When an In atom (with a share of the trapped electrons; neighbours O at 2.09, 2.10 and 2.15 Å; nearest metal In at 2.88 Å; 1.86 Å from the defect) at an O vacancy with one H 2.8 Å away (charge -1; as H on metal; the missing O was bonded to 3 In; the metals nearest to the vacant site are In at 1.9 Å, In at 2.0 Å, In at 2.5 Å, In at 3.1 Å and In at 3.2 Å) in a-InGaZnO (In:Ga:Zn = 4:2:3) is calculated with r²SCAN ΔSCF (remark: not checked against measurements; a learned potential made the glass; metals trap two of the electrons, and in HSE06 such forms are almost never as stable as charge +1; without the cell's charged background, about 0.2 eV higher per unit of positive charge), the ΔE_B(In 3d) with respect to the pristine-film In average is -0.35 eV.

When an antimony atom occupying an yttrium lattice site in cubic Y2O3 (space group Ia-3) (Y site with O coordination number 6 and average bond distance 2.28 Å, supercell moment 0 μB for charge 0, 1 μB for charge -1, metastable atomic arrangement for charge -1) is calculated with HSE06 (remark: one charge is never the lowest (negative U); the carrier changes its orbital on the way; the host also self-traps holes; from an extrapolated curve; such barriers missed their lab check, and real ones can be far lower), the hole capture barrier from Marcus theory (initial charge state -1) is 1.27 eV.

When the band of the wag of GeH2 bonded to two Ge (one mode per cell) at the reacting site after the step Ge2H6(g) → Ge2H5* + H* (at the two atoms of one dimer (bare Ge and bare Ge)) on bare Si(001) slab with the (2×1) reconstruction (simulation cell of 2.4 nm²) is calculated with r²SCAN+rVV10 (remark: not checked against measurements; the product may have lower forms), the per-cell infrared absorption intensity for light polarized normal to the surface is 4.2 km/mol.

We ran HISS on the GeO2/Ge(001) interface with Sb substituting the Ge of a dangling bond backed by two Ge and one O (0.8 Å on the germanium side of interface no. 1) (remark: one site in one model; one charge is only metastable; the same calculation in HSE06 missed its lab check) and found that its thermodynamic transition level ε(+1/0) relative to the Ge valence band maximum is -1.27 eV.

When an As atom (bonded to 3 H, and to Ti of the surface) of intact adsorbed AsH3 on clean anatase TiO2(101) surface (coverage = 0.86/nm2) is calculated with r²SCAN ΔSCF on r²SCAN+rVV10 geometries (remark: not checked against measurements), the E_B(As 3d5/2) − E_B(As 3d5/2 of As bonded to 3 H in gas-phase AsH3) is -0.43 eV, the As 3d5/2 CLS in the initial-state approximation, relative to As bonded to 3 H in an isolated AsH3 molecule is 1.11 eV and the final-state contribution to the As 3d5/2 core-level shift relative to As bonded to 3 H in gas-phase AsH3 is -1.54 eV.

We ran transition-state theory with Eckart tunneling on PBE0-D3(BJ)//ωB97X-D3(BJ) on the gas-phase abstraction In(CH3)3 + NH2 → In(CH2)(CH3)2 + NH3 and found that its base-10 logarithm of the limiting high-pressure rate constant k_∞ in cm³ molecule⁻¹ s⁻¹ at 100 °C is -15.0, its base-10 logarithm of the limiting high-pressure rate constant k_∞ in cm³ molecule⁻¹ s⁻¹ at 200 °C is -14.8, its base-10 logarithm of the limiting high-pressure rate constant k_∞ in cm³ molecule⁻¹ s⁻¹ at 300 °C is -14.6 and its base-10 logarithm of the limiting high-pressure rate constant k_∞ in cm³ molecule⁻¹ s⁻¹ at 400 °C is -14.4.

We ran RPBE on r²SCAN geometries on Ca migration by the vacancy mechanism in Ti3SiC2 (space group P63/mmc) (on Si's site, paired with a vacancy of Si) (remark: the same calculation in r2SCAN missed its lab check) and found that its extrinsic diffusion activation energy (fixed vacancy concentration) is 0.94 eV.

We ran LAK on r²SCAN geometries on an O atom (bonded to 1 In and 2 Zn at 1.92 to 2.13 Å) in a-InGaZnO (In:Ga:Zn = 1:1:4) (no defects, quench #6) (remark: such values missed their lab check; a learned potential made the glass) and found that its nuclear quadrupole coupling constant C_Q of ¹⁷O is 3.90 MHz.

We ran r²SCAN on r²SCAN+rVV10 geometries on the reaction Si-O + HBr → Si-Br + H-O of one molecule with one Si-O bond in amorphous SiOCN containing 11 atomic percent hydrogen (modeled as Si40O40N18C10H14) (minimum from a search over such bonds) (remark: barely checked against measurements; the glass is a bond-switching model; probably about 0.2 eV too low, to judge by coupled cluster on molecules) and found that its transition-state energy relative to the gas-phase molecule and pristine glass is 0.64 eV.

When S on O's site in PbZrO3 (space group Pbam) (on the 4f site with 2 Zr neighbours at a mean 2.05 Å, in the growth that favours it most, with chemical potentials relative to the elements of -0.92 eV for S and -2.09 eV for O) is calculated with r²SCAN with HSE06 band edges (remark: a lower state may be missing; not checked against measurements), the E_f(q = +5, E_F = E_VBM) is -3.02 eV, the E_f(q = +4, E_F = E_VBM) is -1.58 eV, the E_f(q = +3, E_F = E_VBM) is -0.21 eV, the E_f(q = +2, E_F = E_VBM) is 0.34 eV, the E_f(q = 0, E_F = E_VBM) is 2.05 eV and the E_f(q = -1, E_F = E_VBM) is 6.04 eV.

When an Au monomer on bare ZrN(100) is calculated with transition-state theory on r²SCAN+rVV10 (remark: this method missed its lab check on barriers; the program warned about an electronic state; only a scale, as the barrier is under 3 kT), the hop frequency per pathway in the easiest direction at 25 °C is 6.9e+10 s⁻¹, the hop frequency per pathway in the easiest direction at 100 °C is 1.3e+11 s⁻¹, the hop frequency per pathway in the easiest direction at 250 °C is 2.5e+11 s⁻¹ and the hop frequency per pathway in the easiest direction at 400 °C is 3.6e+11 s⁻¹.

We ran r2SCAN on 4H-SiC (P63mc) with V on 2.78% of the Si sites (1.3×10²¹ cm⁻³) (periodic array of neutral dopants, site beside 4 C (quasi-cubic), at the undoped r2SCAN lattice, site symmetry m, no spin-orbit coupling) (remark: not checked against measurements; another form is close in energy, and other methods may prefer it; one dopant per cell can't show mixed charge states) and found that its free carriers per dopant in the host bands is 0.00.

When an ordered monolayer of the carboxylic acid C7H6O2 (R-COOH → RCOO* + ½ H2, R = phenyl) on bare Cu(110) (3.19 molecules per nm², 2 per cell) is calculated with BEEF-vdW on rev-vdW-DF2 geometries (remark: not checked against measurements), the Φ_bare is 4.66 eV.

We ran r²SCAN+rVV10 on an MFM capacitor at V = 0 (film: Pca21 Hf0.5Zr0.5O2 (001), both electrodes: RuO2 (100) with O termination) (6 cation planes thick, ordered alloy, rutile RuO2 strained to fit the film, abrupt single-domain model, polarization counted from cubic fluorite, polarity named as it started, planes counted from the interface that the polarization points away from) (remark: not checked against measurements; the film distorted out of its phase) and found that its LDOS at E_F (cation plane 1) is 0.050 per eV per cation, its LDOS at E_F (cation plane 2) is 0.0028 per eV per cation, its LDOS at E_F (cation plane 3) is 0.00032 per eV per cation, its LDOS at E_F (cation plane 4) is 0.00026 per eV per cation, its LDOS at E_F (cation plane 5) is 0.0030 per eV per cation and its LDOS at E_F (cation plane 6) is 0.055 per eV per cation.

We ran r²SCAN+rVV10 on the band of the umbrella of CH3 bonded to C (mixed with the C-C stretch of CH bonded to two C and Ru; bend of CH bonded to two C and Ru; one mode per cell) at the reacting site after the step Ru(EtCp)2 → C14H17Ru* + H* (Ru(EtCp)2 dissociates at a C-H bond of an ethyl's CH3) on Ir(111) surface with a (2×2) overlayer of O in fcc hollows at 0.25 ML coverage (simulation cell of 1.0 nm²) (remark: such values missed their lab check in r2SCAN+rVV10; the product may have lower forms) and found that its harmonic wavenumber is 1392 cm⁻¹.

When the iron-cadmium pair (Fe_Ga–Cd_Ga) in wurtzite GaN (q = 0, S = 2, approximate C1 symmetry) is calculated with HSE06, the sum of Cd atomic spin populations is -0.01 electrons, the sum of Fe atomic spin populations is 3.81 electrons, the sum of Ga atomic spin populations is 0.12 electrons and the sum of N atomic spin populations is 0.08 electrons.